Computed values

We ran DFT-PBEsol on Mo substituting for Ti in Ti6Ni16Ge7 in Fm-3m (1 in 6) and found that its substitutional energy is 1.61 eV. We ran SCAN on tetragonal Bi₂O₂S(100) in I4/mmm (7.6 Å film) and found that its theoretical direct gap E_g,dir is 1.980 eV.